Calculated properties

SevenNet-0 (machine-learned potential) gives Ba2MnFeO6 (P4/mmm) a volume of 13.1 Å3/atom.
RPBE predicts that rock-salt GaAs (Fm-3m) has a bulk modulus B of 67 GPa. Experimentally, GaAs (zincblende, F-43m) has a bulk modulus of 75.5 GPa (300 K).
PET-OMat-S (machine-learned potential) predicts that NiRuAl5 (R3m) (remark: without LO-TO splitting) has a highest phonon wavenumber at q = 0 (without LO–TO splitting) of 358 1/cm.
PBE+D3 gives Ge₃Si₃N₈ (R3, no. 146) (remark: doubtful: it includes the strain energy of another functional's geometry) a ΔEf of -0.54 eV per atom.